Computed values

rhombohedral ZnHfB2O6 [R-3] by DFT-r2SCAN => formation enthalpy -2.75 eV atom⁻¹
trigonal MoPoO7Se [P3m1] by r²SCAN+D4 => formation enthalpy -1.39 eV atom⁻¹
cubic Al3Ga3Ca4O12Te [P-43n] by a learned potential, on a structure that the potential relaxed and DFT didn't => mean atomic volume of the structure optimised with a machine-learned potential and not with DFT 17.44 Å³/atom, formation energy from a machine-learning potential on its own relaxed structure without DFT relaxation -2.826 eV atom⁻¹, ML-potential decomposition energy (negative if stable, structure relaxed by the potential and not by DFT) 121 meV/atom
hexagonal bismuth titanium sulfide (Bi2Ti2S5) [P-6m2] by r²SCAN+D4 => plasmonic quality factor −ε_1/ε_2 at 633 nm 0.00, 633 nm reflectivity 47 %, solar absorptivity of a planar surface 50 %, visible light transmittance of a film 10 nm thick 23 %